First-principles data

When C_i near the interface of nitrided SiO2 with polar-face 4H-SiC (0.6 Å into the amorphous SiO2 from interface 2, the C face, (000-1), of 4H-SiC against nitrided SiO2, bonded to 1 C + 3 Si at charge +2, bonded to 1 C + 2 Si at charge -4) is calculated with HSE (remark: one site in one model; includes a wider rearrangement of the stack; its rebonding leaves an atom further out short of a bond; the defect moves or rebonds away from this site; this method missed its lab check), the U_eff (q = -1) is 0.68 eV. We ran rev-vdW-DF2//r2SCAN+rVV10 on the reaction C5H5* + H* → CpH (ligand's removal by adsorbed hydrogen; following CpH → C5H5* + H*) on bare Cu(111) (0.88 nm² cell) (remark: not checked against measurements) and found that its barrier height is 1.03 eV, its reverse reaction barrier relative to the adsorbed product state is 0.63 eV and its max(Ej − Ei) over all states i and later states j of the reaction path, including the desorbed state is 1.03 eV. When an In atom (bonded to 5 O; to 6 O without the defect; 2.09 Å from the defect) at an O vacancy with one H 2.8 Å away (charge -1; as H on metal; the missing O was bonded to 2 In, 1 Ga and 1 Zn; the metals nearest to the vacant site are In at 1.5 Å, In at 2.1 Å, Zn at 2.2 Å, Ga at 2.2 Å and Ga at 3.4 Å) in amorphous In-Ga-Zn oxide (In:Ga:Zn = 3:1:2) is calculated with LAK on r2SCAN geometries (remark: such values missed their lab check, which had only other elements; a learned potential made the glass; metals trap two of the electrons, and in HSE06 such forms are almost never as stable as charge +1), the ¹¹⁵In NMR quadrupolar coupling parameter C_Q is 166 MHz. When the aqueous cleavage of the Si-O bond of Si(OSiH3)2(SiH3)-OSiH3 (a cluster model of silicon's native oxide) by H3PO4 (3 further explicit waters, etchant at 1 mol/L, associative path) is calculated with LC-ωPBE-D3(BJ)/SMD//B3LYP-D4 (remark: this method missed its lab check), the free energy of the pre-reaction complex with respect to the isolated reactants at 25 °C is 31.7 kJ/mol, the relative Gibbs energy of TS1 (Si-O formation, 25 °C, separated reactants taken as zero) is 73.7 kJ/mol, the Gibbs free energy change for forming the intermediate adduct from the separated reactants at 25 °C is 71.9 kJ/mol and the Gibbs free energy of the product complex relative to the separated reactants at 25 °C is 32.0 kJ/mol. We ran transition-state theory with Eckart tunneling on r2SCAN-D4//ωB97X-D3(BJ) on the gas-phase ligand exchange IrHF5 + AlH3 → IrH2F4 + AlH2F (remark: not checked against measurements; in ωB97M-V at 300 °C it's limited by collisions, so only an upper bound; needs a change of spin, so may be far slower; overstated, as the saddle lies below the reactants; a path in another spin may be far faster; strong spin-orbit coupling is left out) and found that its log10 of the high-pressure-limit rate constant (cm³ molecule⁻¹ s⁻¹) at 100 °C on the quartet surface is -9.4, its log10 of the high-pressure-limit rate constant (cm³ molecule⁻¹ s⁻¹) at 200 °C on the quartet surface is -9.3, its log10 of the high-pressure-limit rate constant (cm³ molecule⁻¹ s⁻¹) at 300 °C on the quartet surface is -9.3 and its log10 of the high-pressure-limit rate constant (cm³ molecule⁻¹ s⁻¹) at 400 °C on the quartet surface is -9.2. We ran rev-vdW-DF2 on the decomposition of ScCl3* to ScCl2* and Cl* on the Sc/Si-terminated (010) surface of ScSi indexed with c < a < b (remark: this method puts whole depositions too far uphill) and found that its energy change of the surface reaction, each species adsorbed on its own is 0.64 eV. We ran HSE06 on r2SCAN geometries on Cd_Al substitutional defect at a 30° Shockley partial with Sb core in cubic AlSb (aluminum antimonide) (F-43m) (Burgers vector 1/6⟨112⟩, line along ⟨110⟩, glide plane (111), core structure: glide set, with its core atoms paired along the line, one defect per 17.5 Å of line) (remark: the same calculation in r2SCAN missed its lab check in Si; includes the potential of a charged line, which depends on the cell) and found that its defect–dislocation interaction energy, attraction counted as positive, Fermi energy 0.14 eV above the valence band edge is 0.45 eV and its defect–dislocation interaction energy, attraction counted as positive, Fermi energy 1.01 eV above the valence band edge is 0.45 eV. When a sodium interstitial defect in rock-salt magnesia (charge +1) is calculated with r²SCAN, the Na–O distance to the 4 nearest O neighbors is 1.96 angstrom, the longitudinal force constant ΦL(Na–O) for the 4 O atoms nearest to Na is 12.0 eV/Å², the Na–Mg distance to the 4 nearest Mg neighbors is 2.16 angstrom and the longitudinal force constant ΦL(Na–Mg) for the 4 Mg atoms nearest to Na is 5.8 eV/Å². We ran r2SCAN with HSE06 band edges on strontium on the gallium site in alpha-gallia (R-3c) (remark: a further charge may be stable; this method missed its lab check) and found that its highest stable charge q is 3 e and its minimum stable charge state is -1 e. When the C2H6/Ir(100) adsorption system is calculated with rev-vdW-DF2 (remark: this method missed its lab check), the adsorption energy (negative values indicate binding) is -0.30 eV and the formation energy relative to CH4(g) and H2(g) is 0.41 eV. We ran GGA-PBEsol on P diffusion along the coincidence interface of Ru(0001) with N-terminated TiN(111) (matched at 16:13 surface cells, rotated by 13.9°, TiN strained by 0.3% and 0.3%) (remark: the same calculation in r2SCAN missed its lab check; an idealized interface) and found that its Q along [2-1-10] (formation + migration) is 2.55 eV, its Q along [01-10] (formation + migration) is 2.55 eV, its activation energy difference relative to bulk diffusion, along the easiest direction is -1.41 eV and its difference between grain-boundary and bulk activation energies plus segregation energy (lowest-barrier direction) is -1.91 eV. When palladium on the germanium site in alpha-quartz germanium oxide is calculated with HSE, the distance between Pd and its nearest neighbor O in the -2 charge state is 2.00 angstrom and the palladium displacement from the lattice site in the -2 charge state is 0.06 angstrom. We ran r2SCAN+rVV10 on the band of the Hf-O stretch of OH bonded to Hf (mixed with the motion of the slab's own bonds; the lower in wavenumber of 2 such; one mode per cell) at the reacting site after the step O-H* + O-Hf(OH)3* → (O)2Hf(OH)2* + H2O (earlier: HfCl4 binds at O-H and loses Cl as HCl, then H2O replaces the grafted group's Cl with OH, releasing HCl (three times)) on amorphous SiO2 with 4.1 OH per nm² (1.5 nm² cell) (remark: not checked against measurements; one small patch, and a learned potential made the glass; the product may have lower forms; less sure, as it couples to atoms that were held) and found that its out-of-plane IR intensity per cell is 0.0 km/mol. We ran RPBE//rev-vdW-DF2 on the reaction Co(cyclo[C(CHCH3)CHCHCHCH])(EtCp)* → Co(EtCp)* + cyclo[C(CHCH3)CHCHCHCH]* on Co(0001) (remark: this method puts whole depositions too far uphill; an adsorbate's ring lies on the surface, and has nearly left its metal) and found that its energy change of the surface reaction, each species adsorbed on its own is -1.50 eV. When interstitial H in amorphous In-Hf oxide (In:Hf = 5:1) (charge -1, with H bonded to In at 1.88 Å, In at 1.97 Å, Hf at 2.22 Å, and 2.46 Å from the nearest O) is calculated with r²SCAN (remark: a learned potential made the glass; this method's wavenumbers just missed their lab check), the frequency of the highest harmonic H mode is 1519 1/cm and the Bader charge of H is -0.52 e. We ran HSE06-D3(BJ)//r2SCAN+rVV10 on the reaction Hf(CO)* + 4 F* → Hf vacancy + HfF4(CO)(g) at a top Hf atom (originally bonded to 6 F; already out on the surface, 6.3 Å from its lattice site) on fluorinated m-HfO2(-111), F areal density 18.3 × 10¹⁴ cm⁻² (in a rebuilt form of the surface, 1.31 nm² cell) (remark: not checked against measurements; a state may be metastable; the surface has many rebuilt forms, and lower ones may exist; the surface is metastable, as it has a lower form) and found that its desorption energy of the etching product is 2.64 eV. We ran HSE06 on r2SCAN+rVV10 geometries on an m-ZrO2 (001) slab in vacuum (P21/c, 6 cation layers) (with 3 H2O taken up on each face per 27 Å² cell) (remark: the same calculation in r2SCAN+rVV10 missed its lab check) and found that its surface energy σ (mean of both faces, relative to the crystal and free H2O at 0 K) is -0.2 J/m^2. We ran B3LYP-D4/C-PCM on the aqueous cleavage of the Si-O bond of Si-OH at a corner of the cube Si8O12, whose other corners bear H (a cluster model of SiO2) by water (helped by H3PO4) (3 further explicit waters, etchant at 1 mol/L, associative path) (remark: this method missed its lab check) and found that its Gibbs free energy increase at 25 °C between the two points that define the ωB97M-V barrier is 80.5 kJ/mol. When the reaction CH3C(O)OOH(aq) + Si(OH)3(Si(GeH3)3)(aq) → CH3COOH(aq) + Si(OH)3(OSi(GeH3)3)(aq) (undissociated molecules at 1 mol/L in pure water, no explicit solvent) is calculated with r2SCAN-D4/SMD//B3LYP-D4 (remark: checked against only a few measurements), the ΔG_rxn at 25 °C is -498.9 kJ/mol. We ran LAK on r2SCAN geometries on an O atom (bonded to 3 In and 1 Zn; 3.92 Å from the defect) at interstitial H (charge -1; as H on metal; nearest metals Zn at 1.7 Å, In at 1.9 Å, Zn at 2.5 Å, Ga at 2.9 Å and In at 3.2 Å) in a-InGaZnO (In:Ga:Zn = 5:1:3) (remark: such values missed their lab check; a learned potential made the glass; usually not the lowest form at this charge) and found that its ¹⁷O NMR quadrupolar coupling parameter C_Q is 1.81 MHz. We ran GGA-PBEsol on the band of the symmetric N-C stretch of CH2 bonded to C and N (mixed with the N-Si stretch of SiH2 bonded to N and O; rock of CH3 bonded to C; the lower in wavenumber of 2 such; one mode per cell) at the reacting site before the step O-SiH2(NEt2)* + H2O → O-SiH2(OH)* + HNEt2 (earlier: SiH2(NEt2)2 binds at O-H and loses NEt2 as HNEt2) on amorphous InGaZnO4 with 6.9 OH/nm² (1.2 nm² cell) (remark: not checked against measurements; one small patch, and a learned potential made the glass) and found that its out-of-plane IR intensity per cell is 0.0 km/mol. We ran r2SCAN+rVV10 on one He atom in a-MgSiO3 (at one cell's bottleneck, in a ring of 3 Mg, 1 Si and 4 O atoms, centred 2.02 Å from the nearest atom of the undisturbed glass, closest contact He to O 2.15 Å) (remark: not checked against measurements; a learned potential made the glass) and found that its permeation barrier (highest point on the lowest-barrier path through the glass, relative to the free gas) is 0.77 eV, its migration barrier from the lowest-energy site to the highest saddle point on the most favorable path through the glass is 0.76 eV and its zero-point vibrational energy correction to the permeation barrier height is 0.07 eV. We ran rev-vdW-DF2//r2SCAN+rVV10 on the removal of one surface atom as H2O(g) on initially bare a-HfO2 with 10.0 HCl adsorbed per nm² (1.20 nm² cell) (remark: not checked against measurements; a rebuilt layer, which a real surface needn't reach; an upper bound; one patch of a glass that a learned potential made) and found that its E_rem, lowest value among the sites found, any ligands sourced from the surface is 1.05 eV. When beryllium on the aluminum site adjacent to a hydrogen interstitial defect in wurtzite aluminum nitride (P6_3mc) (charge -1, spin 1/2, about Cs symmetry, nucleus: Al with 4 N at 1.90 to 1.92 Å and 1 H at 1.94 Å, 1.94 Å from the atom with the most spin, mean of 2 alike) is calculated with DD-PBE0 on HSE06 geometries (remark: this charge is never the stable one; the isotropic part lacks core polarization), the isotropic hyperfine parameter a for ²⁷Al is -16.2 MHz and the axial part b of the aluminum-27 hyperfine interaction (A∥ = A_iso + 2b) is 1.83 MHz. We ran harmonic transition-state theory on optB88-vdW//rev-vdW-DF2 on the reaction Mo(PhEt)2* → Mo(PhEt)* + PhEt* on Mo(321) precovered with 7.8 H per nm² (1.67 nm² cell, PhEt: ethylbenzene) (remark: the same calculation in rev-vdW-DF2 missed its lab check on clean surfaces' barriers; an adsorbate's ring lies on the surface, and has nearly left its metal; DFT didn't follow the whole path; may be too fast, as any rise to the separated fragments isn't counted) and found that its log10 k_fwd (s⁻¹) at 200 °C is 9.2, its log10 k_fwd (s⁻¹) at 300 °C is 9.9 and its log10 k_fwd (s⁻¹) at 400 °C is 10.4. When an ordered monolayer of the carboxylic acid C11H5F17O2 (R-COOH → RCOO* + ½ H2, R = 1H,1H,2H,2H-perfluorodecyl) on bare WC(0001), ending in W (3.42 molecules per nm², 1 per cell) is calculated with optB88-vdW on rev-vdW-DF2 geometries (remark: not checked against measurements; a carboxylate has bent over, and binds through its carbon too), the reaction energy per molecule relative to the uncoated surface and gas-phase molecules (negative = favorable) is -2.98 eV. When a Ga atom (neighbours O at 1.80, 1.81, 1.84 and 1.89 Å; nearest metal Ga at 3.13 Å; 2.36 Å from the defect) at interstitial H (charge +1; as a hydroxyl; nearest metals Ga at 2.4 Å, Zn at 2.5 Å, Zn at 2.5 Å, Ga at 2.6 Å and Ga at 2.8 Å) in amorphous Ga-Zn oxide (Ga:Zn = 5:1) is calculated with r²SCAN (remark: not checked against measurements; a learned potential made the glass; without the cell's charged background, about 0.2 eV higher per unit of positive charge; with the core hole its sign may differ), the Ga 1s binding energy shift without final-state effects, relative to the Ga average in the defect-free film is -0.25 eV and the initial-state Ga 1s core-level binding energy shift relative to the same atom in the defect-free structure is 0.56 eV. When cadmium diffusing by the vacancy mechanism in orthorhombic MoN (molybdenum mononitride) (Pnma) (on Mo's site, paired with a vacancy of Mo, axes b < c < a) is calculated with r²SCAN (remark: not checked against measurements; the perfect host can distort, which makes this less sure; a structure wasn't relaxed in its final electronic state; activation energies built on it missed their lab check), the migration energy along [010] is 3.15 eV, the upper limit of the migration energy within the (100) plane is 3.44 eV, the upper bound on the barrier to 3D long-range migration, Em is 3.68 eV and the maximum saddle-point energy of the dopant-moving jumps, with the lowest dopant–vacancy pair as zero is 0.33 eV. When an In atom (bonded to 6 O at 2.08 to 2.41 Å) in a-InGaZnO (In:Ga:Zn = 1:3:6) (defect-free, quenched sample 6) is calculated with LAK on r2SCAN geometries (remark: such values missed their lab check, which had only other elements; a learned potential made the glass), the ¹¹⁵In NMR quadrupolar coupling parameter C_Q is -124 MHz. We ran r²SCAN on sulfur on the arsenic site adjacent to a gallium monovacancy in CuAu-I ordered In0.5Ga0.5As (P-4m2) (In and Ga in alternate (001) planes (the real alloy is mostly random), charge -2) (remark: such values missed their lab check; one k-point can split like atoms by about 0.3 eV) and found that its initial-state As 3d core-level shift (CLS) in binding energy vs. pristine bulk, mean over 2 atoms 2.9 Å from the defect centre is -0.97 eV, its initial-state ΔBE(As 3d) vs. defect-free crystal (single atom at r = 3.1 Å from defect center) is -0.96 eV, its initial-state As 3d core-level shift (CLS) in binding energy vs. pristine bulk, mean over 2 atoms 4.1 Å from the defect centre is -0.35 eV and its initial-state ΔBE(As 3d) vs. defect-free crystal (single atom at r = 5.2 Å from defect center) is -0.28 eV. We ran harmonic transition-state theory on optB88-vdW//rev-vdW-DF2 on the dissociation of adsorbed SiH3CH3 into adsorbed SiH2CH3 and H on F-covered, Si-terminated tetragonal MoSi2(112) (16.9 F nm⁻²) (1.24 nm² cell) (remark: the same calculation in rev-vdW-DF2 missed its lab check on clean surfaces' barriers; the surface itself rearranges; the layer rearranges into a higher form than its reference, and a lower one may exist; an adsorbed state may be short-lived; the layer has a lower arrangement that the search missed; may include a further rebuilding of the surface; only an estimate, as no saddle converged) and found that its log10 of the site-normalized backward rate constant in s⁻¹ at unit coverages, 300 °C is 5.7. When substitutional Cl on the O site in amorphous Ga-Zn-O (Ga:Zn = 1:1) (at an O site originally bonded to Ga at 1.84 Å, Ga at 1.89 Å, Zn at 1.91 Å) is calculated with HISS (remark: a learned potential made the glass; not checked against measurements; one site in one model; includes a lasting rearrangement of the glass), the Fermi level, counted upwards from the conduction band minimum, at which the ion takes two electrons and parts into a neutral O vacancy and a distant ion (charge +1) is -0.26 eV.